Simulation summary

Calculations on a two-dimensional (2D) nanosheet of niobium dioxide with MS2 yield a work function of 7.05 eV.
In experiments on FePd (CuAu (L1_0) type, ordered, P4/mmm), the ordered moment is 2.9 μB (for Fe, extrapolated to 0 K, neutron diffraction and magnetization). With DFT (PBEsol), we obtain for cubic iron palladium (#221) (remark: not the ground state) a largest on-site spin moment of 3.050 Bohr magnetons.
With DFT (PBEsol), we obtain for V2O3 (R-3m) (at 8 GPa) a volume change of -18.50 %.
Calculations on Na6SbBi (P-6m2) (+2% uniaxial strain along [0001], other dimensions held) with revPBE yield a ΔE vs. the undeformed cell of 1.331 meV/atom and a uniaxial stress (+ tensile, − compressive) of 0.701 GPa.
With DFT (PBE), we obtain for HfTiO4 (Pc) a harmonic mean of the directional hole effective masses of 1.265 m0.
Calculations on tetragonal ordered Hf0.5Zr0.5O2 (#115) (lattice fixed to that of HfTiO4) with vdW-DF (remark: doubtful: the result may have an error that comes from the set-up or the analysis) yield an electron band mass of 0.83 m0.
In experiments on SiC (6H, P63mc), the hole mass is 1 m_e (p-type, Hall measurements). Calculations on 21R-silicon carbide (+6.75% [11-20]/[1-100] shear strain) with DFT (PBEsol) yield a harmonic mean of the directional hole effective masses of 0.623 m0, a ΔE vs. the undeformed cell of 27.89 meV/atom and a shear stress τ of 12.77 GPa.
Calculations on rhombohedral W2CuTi (#160) with DFT (PBEsol) yield a c-axis resistivity–mean free path product of 15.65 10⁻¹⁶ Ω m².
With DFT (PBEsol), we obtain for monoclinic ordered In0.5GaAl0.5O3 (#8) (remark: without LO-TO splitting) a highest optical phonon frequency at Γ of 728 cm-1.
With PET-MAD-S 1.6 (machine-learned potential), we obtain for Li2BiSbF12 (P-1) a mean atomic volume of 12.9 A^3/atom.
With DFT (PBE), we obtain for tetragonal AlNaSi (#129) (-0.5% equibiaxial strain in (110)) a DOS within ~0.2 eV of E_F of 0.136 states/eV per atom, a ΔE vs. the undeformed cell of 0.328 meV/atom and an average in-plane normal stress (+ tensile, − compressive) of -0.354 GPa.
Calculations on Sn3Si5 (Cmm2) (+2% uniaxial strain along [100]) with DFT (LDA) yield a mean atomic volume of 24.3 A^3/atom.
Calculations on hexagonal ordered W0.75Mo0.25Se2 (#187) ([11-20] axis strained by +3%, remaining dimensions unchanged) with r2SCAN+rVV10 yield an electron band mass of 0.80 m0.
With PET-OMat-S (machine-learned potential), we obtain for monoclinic Ti3SiO8 (#10) (-1.2% equibiaxial strain in (001)) a mean atomic volume of 9.9 A^3/atom.
With optB86b-vdW, we obtain for HfZrN2 (P-6m2) (+1% uniaxial strain along [1-100], other dimensions held) (remark: doubtful) an average Fermi velocity of 4.597 10⁵ m/s.
With DFT (PBE), we obtain for Ti3W2VN6 (Amm2) (at 6 GPa) a mean atomic volume of 9.5 A^3/atom.
With MACE-MPA-0 (machine-learned potential), we obtain for orthorhombic ordered Al0.5In0.5P0.5Sb0.5 (#25) a mean atomic volume of 27.6 A^3/atom.
With DFT (PBEsol), we obtain for trigonal Ti2Te3 (#163) a DOS within ~0.4 eV of E_F of 0.717 states/eV per atom.
With GFN1-xTB (tight binding), we obtain for rhombohedral TiSi4C5 (#160) (+1% equibiaxial strain in (0001)) a mean atomic volume of 11.5 A^3/atom.
With DFT (PBE), we obtain for rhombohedral Cr2CN (#166) (FM ordering) a DOS within ~0.4 eV of E_F of 0.806 states/eV per atom, a DOS spin polarization near E_F of 43.55 % and a largest on-site spin moment of 1.809 Bohr magnetons.
Calculations on orthorhombic ZrSi3C4 (#25) with MS2 yield a calculated energy gap of 0.00 eV.
Calculations on monoclinic ordered Sn0.25Ge0.25Si0.5O2 (#5) with DFT (PBE) yield an electron band mass of 0.61 m0.
With MACE-MPA-0 (machine-learned potential), we obtain for cubic ZnBa2SeO6 (#225) a VRH shear modulus G of 41.83 GPa, a modulus of elasticity (Hill average) of 111.0 GPa, an elastic stiffness constant C11 of 124.9 GPa, an elastic stiffness constant C12 of 97.20 GPa, an elastic stiffness constant C44 of 83.92 GPa and a Poisson's ratio (Voigt–Reuss–Hill average) of 0.326.
Calculations on ZrSi4C5 (R3m) with GFN1-xTB (tight binding) yield a mean atomic volume of 12.4 A^3/atom.